Simulation summary

With optB88-vdW, we obtain for Pt3CuGe6 in R-3m (uniaxial strain ε = +3% along [0001]) a density of states within about 0.2 eV of the Fermi level of 0.352 states/eV per atom. Calculations on Cd6TeS5 in P31m with DFT-HSE06 yield a theoretical smallest direct gap of 1.984 eV and a hole mass (harmonic mean over directions) of 0.412 m_e. With PET-OMat-S+D3(BJ) (machine-learned potential), we obtain for Bi2SbTe3 in P-3m1 (uniaxial strain ε = -3% along [0001]) an energy relative to the unstrained cell of 1.995 meV/atom and a uniaxial stress, positive in tension of -0.685 GPa. Calculations on Co3Pd2Ni3 in P3m1 with EAM (force field) yield a shear modulus (Hill average) of 55.12 GPa, a Young's modulus (Hill average) of 148.2 GPa, an elastic constant C11 of 246.6 GPa, an elastic constant C12 of 140.5 GPa, an elastic constant C13 of 100.2 GPa and an elastic constant C33 of 254.3 GPa.